Computed values

LDA predicts that HfMoN2 [P-6m2] (ε_biax = +1.6% in the (10-10) plane) has an electronic DOS in a window of about ±0.2 eV centered on the Fermi energy of 0.271 states/eV per atom and a mean magnitude of the group velocity on the Fermi surface of 2.581 10⁵ m/s.
optB88-vdW predicts that Ti2PdCoSi4 [Pm] (pressurized to 3 GPa) has an electronic DOS in a window of about ±0.2 eV centered on the Fermi energy of 0.504 states/eV per atom.